DFT results

When Mo on Al's site in a stack of amorphous Al2O3 between Mo(110) electrodes (distance to the outermost electrode plane 9.0 Å, interface 1, in am-Al$_2$O$_3$, coordination 4 O, sheet density 8.9×10¹³ cm⁻²) is calculated with r2SCAN meta-GGA (remark: one site in one model; includes a wider rearrangement of the stack; a lone defect's would differ; not checked against measurements), the formation energy at the electrode's Fermi level (against bcc Mo and fcc Al) is 4.77 eV. We ran HSE06 hybrid DFT on interstitial N in a heterostructure of monoclinic HfO$_2$(010) between TiN(001) electrodes (interface 1, 2.1 Å from the electrode's surface plane, 9.4×10¹³ /cm²) (remark: one site in one model; the defect moves or rebonds away from this site; includes a wider rearrangement of the stack; not checked against measurements) and found that its defect formation energy for electrons exchanged with the electrode Fermi level, with respect to N$_2$ molecules is -3.36 eV. We ran HSE06 hybrid DFT on interstitial F atom in a symmetric Ru(0001)/amorphous Al$_2$O$_3$/Ru(0001) structure (interface 1, 2.2 Å from the electrode's surface plane, 10.5×10¹³ /cm²) (remark: one site in one model; run without spin; not checked against measurements) and found that its defect formation energy for electrons exchanged with the electrode Fermi level, with respect to F$_2$ molecules is -3.39 eV. When interstitial F in a stack of orthorhombic Hf0.5Zr0.5O2 between TiN(111) electrodes with 5.6 more O per nm² (7.9 Å from the electrode's outer plane at interface 1, in the orthorhombic Hf0.5Zr0.5O2, 6.3×10¹³ per cm²) is calculated with HSE06 hybrid DFT (remark: one site in one model; run without spin; only one void was searched; not checked against measurements), the defect formation energy for electrons exchanged with the electrode Fermi level, with respect to F$_2$ molecules is -4.05 eV. When H on O's site in a stack of orthorhombic Hf0.5Zr0.5O2 between W(001) electrodes with 6.0 more O per nm² (1.2 Å from the outermost atomic plane of the electrode at interface 1, coordinated by 1 W and 2 Zr, 7.5×10¹³ cm⁻²) is calculated with HSE06 hybrid DFT (remark: one site in one model; the defect moves or rebonds away from this site; includes another atom's leaving its site; includes a wider rearrangement of the stack; not checked against measurements), the defect formation energy at the electrode Fermi level, referenced to H$_2$ and O$_2$ molecules is 3.22 eV. When substitutional C_O in the TiN(001)-electrode/a-Al$_2$O$_3$/TiN(001)-electrode stack (2.1 Å from the outermost atomic plane of the electrode at interface 1, coordinated by 3 Al and 1 Ti, 8.6×10¹³ cm⁻²) is calculated with DFT (PBEsol) (remark: one site in one model; includes a wider rearrangement of the stack; not checked against measurements), the formation energy E$_{form}$ at the metal electrode's Fermi level (chemical potentials from graphite and the O$_2$ molecule) is 6.50 eV. When a V_O defect in the W(110)–m-HfO$_2$(010)–W(110) sandwich (in m-HfO$_2$, 4.2 Å from the outermost atomic plane of the electrode at interface 1, coordinated by 3 Hf, 9.4×10¹³ cm⁻²) is calculated with HSE06 hybrid DFT (remark: one site in one model; not checked against measurements), the defect formation energy for electrons exchanged with the electrode Fermi level, with respect to O$_2$ molecules is 6.19 eV, the ΔE(O at this site → O interstitial inside the metal electrode), negative if downhill is 6.84 eV and the ΔE for O transfer from this site to the nearest interface (negative = exothermic) is 1.40 eV. When N on O's site in a stack of amorphous HfO$_2$ between TaN(001) electrodes with 4.8 more O per nm² (2.1 Å from the outermost atomic plane of the electrode at interface 1, coordinated by 2 Hf and 1 Ta, 8.0×10¹³ cm⁻²) is calculated with LAK (remark: one site in one model; includes a wider rearrangement of the stack; not checked against measurements), the defect formation energy at the electrode Fermi level, referenced to N$_2$ and O$_2$ molecules is 3.09 eV. We ran LAK on interstitial O in a stack of amorphous HfO2 and amorphous SiO2 between TiN(001) electrodes with 1.7 more O per nm² (2.0 Å from the electrode's outer plane at interface 1 (with the amorphous HfO2), 8.6×10¹³ per cm²) (remark: one site in one model; the defect moves or rebonds away from this site; includes a wider rearrangement of the stack; not checked against measurements) and found that its defect formation energy for electrons exchanged with the electrode Fermi level, with respect to O$_2$ molecules is -5.01 eV. When interstitial O in a stack of monoclinic ZrO2(010) between TiN(001) electrodes (2.0 Å from the electrode's outer plane at interface 1, 9.2×10¹³ per cm²) is calculated with HSE06 hybrid DFT (remark: one site in one model; the defect moves or rebonds away from this site; not checked against measurements), the defect formation energy for electrons exchanged with the electrode Fermi level, with respect to O$_2$ molecules is -5.34 eV. When Mg on Hf's site in a stack of monoclinic HfO2(010) between Mo(110) electrodes with 5.6 more O per nm² (3.2 Å from the electrode's outer plane at interface 1, in the monoclinic HfO2, at a site bonded to 7 O, 9.4×10¹³ per cm²) is calculated with LAK (remark: one site in one model; not checked against measurements), the formation energy at the electrode's Fermi level (against hcp Mg and hcp Hf) is 2.12 eV. When Al_Hf in the Ti$_3$AlC(001)–m-HfO$_2$(001)–Ti$_3$AlC(001) capacitor stack (interface 1, 2.8 Å from the electrode's outermost plane, site with 6 O neighbours, 7.5×10¹³ per cm²) is calculated with LAK (remark: one site in one model; far spins add noise; not checked against measurements), the E^f with the electron chemical potential at the electrode Fermi level, referred to elemental fcc Al and hcp Hf is 0.75 eV.